crystal & symmetry & case & functional & remark & result \\
\hline
SiCl4 adsorbed on a free monolayer of WSe2 & - & coverage 0.66 per nm², intact & rev-vdW-DF2//r2SCAN+rVV10 & not checked against measurements & adsorption energy (negative if bound) -0.35 eV \\
In-Ga-Zn oxide (amorphous, 3:1:1 metal atomic ratio) & - & Zn atom (neighbours O at 1.88, 1.95 and 1.97 Å; H at 1.68 Å; nearest metal Zn at 2.88 Å; 1.68 Å from the defect) at an O vacancy holding one H (charge -1; as H on metal; the missing O was bonded to 3 In; nearest metals In at 1.8 Å, In at 2.0 Å, In at 2.5 Å, Zn at 2.6 Å and In at 3.6 Å) & LAK ΔSCF on r2SCAN geometries & not checked against measurements; a learned potential made the glass; metals trap two of the electrons, and in HSE06 such forms are almost never as stable as charge +1; without the cell's charged background, about 0.2 eV higher per unit of positive charge & XPS chemical shift ΔE$_b$ of the Zn 2p level relative to its mean in the defect-free film -0.39 eV \\
BH$_3$* on Cl-precovered Rh(111), 7.0 Cl nm⁻² & - & simulation cell of 1.01 nm² in the surface plane & r2SCAN+rVV10//rev-vdW-DF2 & the same calculation in rev-vdW-DF2 missed its lab check on clean surfaces; the slab's lower magnetic state isn't used & adsorption energy E$_{ads}$ (negative = bound) -1.63 eV; ΔE$_{ads}$ relative to the clean surface (positive = weaker adsorption) 1.42 eV \\
superlattice built from repeated rutile TiO$_2$/HfO$_2$ (101) bilayers & - & repeated bilayer of 2 and 1 cation planes, free of stress, P21/c structure, ideal rutile basis, constant-strain monodomain values at 0 K & PBEsol & the same calculation in r2SCAN+rVV10 missed its lab check; the rutile cell can't hold a distortion that may lower it; undoped rutile TiO2 comes out much too soft & isotropic average of the static dielectric tensor 192; static k value (out of plane) 90.9; ε$_a$(0) 114; static dielectric constant along b 320; ε$_c$(0) 141 \\
ZB indium(III) phosphide & - & V$_\text{P}$, total magnetization (μB): 0 for q = +1, 1 for q = 0 & HSE06 & one charge is never the lowest (negative U); such values missed their lab check & Franck–Condon shift d$_{FC}$ in charge state +1, from the geometry of charge state 0 0.35 eV; S (q = +1, from the q = 0 geometry) 40; 1D effective phonon energy ħΩ, charge +1, +1/0 CCD 8 meV; Franck–Condon shift d$_{FC}$ in charge state 0, from the geometry of charge state +1 0.44 eV; S (q = 0, from the q = +1 geometry) 45; 1D effective phonon energy ħΩ, charge 0, +1/0 CCD 9 meV \\
the reaction Ru(dmpd)* + O* → Ru(CH3C(CH2)CC(CH2)CH3)* + OH* on Ru(10-11) & - & dmpd: 2,4-dimethylpentadienyl & r2SCAN+rVV10//rev-vdW-DF2 & this method puts whole depositions too far uphill & ΔE$_{rxn}$ (species adsorbed separately) 0.34 eV \\
Ru$_2$B$_3$ & #194 & - & PBEsol + Boltzmann transport & the same calculation in r2SCAN missed its lab check & electron mean free path λ along a at 295 K, from the ρλ product and the phonon-limited resistivity 30.5 nm; electron mean free path in the c direction at 295 K, as the ρλ product over the electron-phonon resistivity 23.5 nm; current-weighted electron mean free path along the a axis at 295 K 33.7 nm; current-weighted average electronic mean free path in the c direction at 295 K 26.0 nm \\
gas-phase dissociative ionization e⁻ + BCl(OiPr) → B(OiPr)⁺ + Cl + 2 e⁻ & - & - & r2SCAN-D4//ωB97X-D3(BJ) & not checked against measurements & thermodynamic energy threshold E$_{thr}$ at 0 K 11.78 eV \\
CH$_3$NH$_2$(ads) → CH$_2$NH$_2$(ads) + H(ads) on ε-TaN(10$\bar{1}$1) (N termination) & - & - & rev-vdW-DF2 & this method missed its lab check & E$_a$ from the adsorbed reactant 0.93 eV; transition-state level on the energy profile, with the gas-phase reactant as zero -0.95 eV \\
amorphous In-Ga-Zn oxide (In:Ga:Zn = 1:1:2) & - & Ga atom (neighbours O at 1.85, 1.86 and 1.88 Å; H at 1.70 Å; nearest metal Ga at 3.14 Å; 1.7 Å from the defect) at an O vacancy holding one H (charge +1; as H on metal; the missing O was bonded to 2 Ga and 1 Zn; nearest metals Ga at 1.8 Å, Ga at 2.1 Å, Ga at 3.2 Å, Zn at 3.4 Å and Zn at 3.4 Å) & HSE06 ΔSCF on r2SCAN geometries & not checked against measurements; a learned potential made the glass; includes a lasting rearrangement of the glass; without the cell's charged background, about 0.2 eV higher per unit of positive charge & XPS chemical shift ΔE$_b$ of the Ga 2p level relative to its mean in the defect-free film 0.66 eV \\
(Mg, Ge)-codoped w-GaN with Mg on 25% and Ge on 25% of cation sites & - & relaxed lattice parameters and positions (zero stress), one Ga$_{24}$Mg$_{12}$Ge$_{12}$N$_{48}$ SQS, no configurational averaging & r2SCAN & the same calculation in r2SCAN+rVV10 missed its lab check & high-frequency dielectric constant perpendicular to the c axis 5.22; ε$_{zz}$^∞ (z ∥ c) 5.39 \\
SiH$_3$CH$_3$* → CH$_3$* + SiH$_3$* on Ni/Si-terminated NiSi(111) & - & - & RPBE//rev-vdW-DF2 & - & transition-state level on the energy profile, with the gas-phase reactant as zero 1.66 eV \\
nitrogen-on-oxygen substitutional defect in amorphous indium-gallium-zinc oxide (In:Ga:Zn molar ratio of 2:1:3) & - & at the oxygen site with four indium nearest neighbours at 2.19, 2.22, 2.23 and 2.25 Å prior to defect formation & HSE06 & a learned potential made the glass; not checked against measurements, and a related check on crystals missed; a single hole may be bound too weakly; one site in one model; includes a lasting rearrangement of the glass & correlation energy U including structural relaxation 0.00 eV \\
α-cristobalite SiO2(101) with 4.9 single silanols per nm² & - & reaction O-H* + SiH(NMe2)3 → O-Si(NMe2)3* + H2 (first ligand exchange), 1.63 nm² cell & HSE06-D3(BJ)//r2SCAN+rVV10 & not checked against measurements & ΔE$_{ads}$ before reaction (negative if bound) -1.01 eV; reaction energy from separated reactants to separated products -1.82 eV; reaction energy from separated reactants to adsorbed products, before desorption -1.89 eV; E$_{des}$ of the gaseous product 0.07 eV \\
reaction MoH2Cp2* → MoHCp2* + H* on Si-terminated Mo3Si(110) & - & - & optB88-vdW//rev-vdW-DF2 & the same calculation in rev-vdW-DF2 missed its lab check & E$_a$ from the adsorbed reactant 0.35 eV; transition-state level on the energy profile, with the gas-phase reactant as zero -1.10 eV \\
clean GaN(11-20) & - & reaction SiH4(g) → SiH3* + H* (dissociative adsorption; SiH3 goes to the N atom and H to the Ga atom) at two bonded surface atoms (bare Ga and bare N), 1.14 nm² cell & transition-state theory on HSE06-D3(BJ)//r2SCAN+rVV10 & r2SCAN+rVV10 missed its lab check on barriers & log10(rate/s⁻¹) per free site from the gas at 1 Torr, 700 °C 3.8; log10(rate/s⁻¹) per free site from the gas at 1 Torr, 900 °C 3.5; log10(rate/s⁻¹) per free site from the gas at 1 Torr, 1100 °C 3.4; log k (base 10, s⁻¹) referenced to the adsorbed state, T = 700 °C 10.8; log k (base 10, s⁻¹) referenced to the adsorbed state, T = 900 °C 11.2; log k (base 10, s⁻¹) referenced to the adsorbed state, T = 1100 °C 11.4 \\
initially bare Si0.5Ge0.5(100), with buckled dimers (p(2×2)), after adsorbing 1.6 F per nm² & - & reaction 1/2 F2(g) → F(surface), 1.23 nm² cell & rev-vdW-DF2//r2SCAN+rVV10 & r2SCAN+rVV10 missed its lab check on metals; one random arrangement of the alloy & mean ΔE$_{rxn}$ from zero up to this coverage -4.33 eV \\
Mn/1T-PtS$_2$ monolayer with one upper-face S monovacancy (one Mn atom, no substrate) & - & - & r2SCAN+rVV10 & this method missed its lab check & saddle-point energy for passing through, measured from the free-atom limit -2.05 eV; energy relative to bulk Mn at the transition state for passing through 1.40 eV; ΔE$_{TS}$ for passing through the sheet (ref. adatom on pristine sheet) 0.82 eV \\
gaseous GaCl2(PMe3) & - & name: dichloro(trimethylphosphine)gallium & ωB97M-V//ωB97X-D3(BJ) & not checked against measurements & adiabatic electron affinity (AEA) 2.25 eV \\
isolated neutral Ta–Re diatomic system & - & most stable electronic state found & scalar-relativistic r2SCAN & - & HOMO energy at 0.45 Å -3.15 eV; HOMO energy at 0.5 Å -3.02 eV; HOMO energy at 0.6 Å -2.43 eV; HOMO energy at 0.7 Å -2.47 eV; HOMO energy at 0.8 Å -3.07 eV; HOMO energy at 0.9 Å -3.27 eV \\
clean Si(001)-2×1, with its top layer of Ge & - & reaction Bi (adatom) + Ge (top layer) → Bi (top layer) + Ge (adatom) (incorporation of an adatom), 2.36 nm² cell & r2SCAN+rVV10 & not checked against measurements & incorporation energy (negative if favourable) -0.24 eV \\
third transition state in the aqueous oxidation of the Ga-P bond of GaCl2(H2O)-PH2 (a cluster model of GaP) by H2O2 & - & 3 further explicit waters, etchant at 1 mol/L, multistep oxidation; at this point: Ga-O forms & ωB97M-V/SMD//B3LYP-D4 & - & WBI of the Ga–P bond to the leaving group 0.71; charge of the central Ga in Knizia's intrinsic atomic orbital scheme 0.82 e; leaving P atom charge (IAO) 0.89 e; bond order (Wiberg) of the nascent Ga–O bond 0.15 \\
formation of cyclo[CH$_2$CH$_2$CH$_2$CH$_2$CH]* and H* from cyclo[CH$_2$CH$_2$CH$_2$CH$_2$CH$_2$]* on the CoSi(100) facet with Co/Si termination & - & - & optB88-vdW//rev-vdW-DF2 & the same calculation in rev-vdW-DF2 missed its lab check & E$_a$ from the adsorbed reactant 0.77 eV; transition-state level on the energy profile, with the gas-phase reactant as zero 0.07 eV \\
wurtzite AlN & P63mc & vacancy of N next to interstitial H, charge -1, spin 1/2, about C1 symmetry, nucleus: N with 4 Al at 1.87 to 1.90 Å, 1.9 Å from the atom with the most spin & HSE06 & - & ¹⁴N principal hyperfine coupling constant (smallest in magnitude) 23.1 MHz; nitrogen-14 hyperfine interaction tensor eigenvalue with the middle absolute value 23.4 MHz; largest-magnitude principal value of the ¹⁴N hyperfine tensor 30.9 MHz; core spin-polarisation contribution to the ¹⁴N Fermi contact term -2.00 MHz \\
GaF$_3$(01$\bar{1}$2) at its fivefold site & - & reaction Ga(C2H5)* + 2 F* → Ga vacancy + GaF2(C2H5)(g) at a top Ga atom (originally bonded to 5 F), lateral cell area of 2.01 nm² & r2SCAN+rVV10 & not checked against measurements; a state may be metastable & E$_{des}$(etch product) 3.94 eV \\
free-standing cubic (P$\bar{4}$3m) HfO$_2$(111) slab with 3 cation layers & - & clean surface, symmetry-constrained & LDA on r2SCAN+rVV10 geometries & not checked against measurements; keeps its phase only while its symmetry is held & specific surface energy (mean of both faces) 1.42 J/m^2; excess energy over the monoclinic bulk crystal (space group P21/c) 783.8 meV per cation; absolute electrostatic potential energy difference between the vacuum regions on either side of the slab 0.03 eV \\
gas-phase reaction Pd(PMe3)3 → Pd(PMe3)2 + PMe3 & - & - & a collision-limit estimate on ωB97M-V//PBE0-D3(BJ) & not checked against measurements & common logarithm of an upper bound on the high-pressure-limit rate constant in s⁻¹ at 200 °C 9.0; common logarithm of an upper bound on the high-pressure-limit rate constant in s⁻¹ at 300 °C 10.5; common logarithm of an upper bound on the high-pressure-limit rate constant in s⁻¹ at 400 °C 11.6 \\
AlN (wurtzite), Si content 18.8% of cation sites, compensating cation vacancies 6.25% of cation sites & - & σ = 0, Al$_{36}$Si$_9$N$_{48}$ SQS (one configuration), homogeneous P reversal, wurtzite → h-BN-like → inverted wurtzite & PBEsol & the same calculation in r2SCAN+rVV10 missed its lab check; real films switch at far lower fields & intrinsic coercive field for forward switching, from the steepest slope of the energy path 26.6 MV/cm; intrinsic coercive field for backward switching, from the steepest slope of the energy path 27.2 MV/cm \\
step in which adsorbed CH$_3$C(CH$_3$)N and adsorbed O react to give adsorbed CH$_3$C(CH$_2$)N and adsorbed OH on Mo(110) & - & - & rev-vdW-DF2 & not checked against measurements & ΔE$_{rxn}$ (species adsorbed separately) 0.46 eV \\
single Al adatom on the mixed Al–Cu-terminated C2/m CuAl(20$\bar{1}$) surface & - & ideal cut, cell with β = 125° & r2SCAN & not checked against measurements; another, rearranged cut of this plane is lower; this ideal face wouldn't be stable in equilibrium & Vineyard attempt frequency along [0$\bar{1}$0] 11 THz; abs(ν‡), imaginary mode at the transition state, along [0$\bar{1}$0] 1.8 THz \\
4H-silicon carbide & - & H$_\text{i}$-B$_\text{Si}$ complex, 4H polytype, charge 0, on the Si site with 4 C at 1.89 to 1.90 Å, atom: C with 1 B at 1.65 Å and 3 Si at 1.90 to 1.92 Å, 1.6 Å from the defect & r2SCAN & - & QTAIM atomic charge of C in the ground state -2.60 e; change in C Bader charge relative to the perfect crystal 0.13 e \\
thermal ALD growth of IrSi on the Si-terminated IrSi(011) surface (indexed with b < a < c) from sequential pulses of Ir(acac)(CO)$_2$ and then SiH$_3$N(CH$_3$)$_2$ & - & doses: 10 Pa for 2 s then 100 Pa for 10 s, with 5 s purges, acac: acetylacetonate & a mean-field microkinetic model on rev-vdW-DF2 (worse than guessing on published processes) & this model missed its lab check; growth from the precursor alone may be false; the precursor already loosens a ligand as it lands; the model has no sink for the precursor's carbon, so any that stays limits growth; saturation is unsure, as dense layers rebuild the surface; unlimited, CVD-like growth from an endless supply of gas, off the film's composition, with solid SiO2 favoured; the amount may depend on the film's assumed reach & net areal density of Ir atoms added per cycle at 400 °C 36 atoms/nm²; net areal density of Si atoms added per cycle at 400 °C 61 atoms/nm² \\